Compound & Symmetry & System & experiment & Method & Remark & Result \\
\hline
rhombohedral CuAlO2 & R3m, rhombohedral & at 1.5 GPa & - & GGA-PBE & doubtful & unit cell dimension c 16.19 Å \\
hexagonal MnSe & P6_3/mmc, hexagonal & +1.5% biaxial strain in the (10-10) plane & unstrained MnSe (Fm-3m): density = 5.59 g/cm³; unstrained MnSe (NiAs type, P63/mmc): a = 3.87, c = 6.3 Å (powder, 4.2 K, neutron diffraction) & GGA-PBEsol & - & unit cell dimension c 6.139 Å; D_calc 6.162 g cm⁻³; average nearest-neighbor distance 2.607 Å; min. Se–1NN distance 2.607 Å; maximum distance from Se to its first-shell neighbors 2.632 Å; strain along the (10-10) plane normal -1.074 % \\
trigonal Co5Ag6Cu & P3m1, trigonal & -3.6% biaxial strain in the (10-10) plane & - & GGA-PBE & - & unit cell dimension c 25.92 Å; D_calc 9.902 g cm⁻³; average nearest-neighbor distance 2.550 Å; min. Cu–1NN distance 2.646 Å; maximum distance from Cu to its first-shell neighbors 2.792 Å; strain along the (10-10) plane normal 3.452 % \\
rhombohedral Cs2RhCl3I3 & R3m, rhombohedral & - & - & GGA-PBE & doubtful & unit cell dimension c 19.54 Å \\
hexagonal Cu3Sn & P6_3/mmc, hexagonal & +3% uniaxial strain along [1-100] & - & r²SCAN & doubtful: the k-mesh, or the interpolation on it, may be too coarse & unit cell dimension c 4.219 Å \\
tetragonal Ru2Ir2Cu3Al7 & P4mm, tetragonal & -1.2% biaxial strain in the (100) plane & - & GGA-PBE & - & unit cell dimension c 20.50 Å; D_calc 8.594 g cm⁻³; average nearest-neighbor distance 2.561 Å; min. Ir–1NN distance 2.557 Å; maximum distance from Ir to its first-shell neighbors 3.052 Å; strain along the (100) plane normal 1.099 % \\
trigonal AuInSe2 & P3m1, trigonal & - & - & GGA-PBE & doubtful & unit cell dimension c 7.179 Å \\
tetragonal MnFeGe4 & I422, tetragonal & +2% biaxial strain in the (100) plane & - & GGA-PBEsol & - & unit cell dimension c 5.001 Å; D_calc 7.712 g cm⁻³; average nearest-neighbor distance 2.522 Å; min. Ge–1NN distance 2.532 Å; maximum distance from Ge to its first-shell neighbors 3.176 Å; strain along the (100) plane normal -0.853 % \\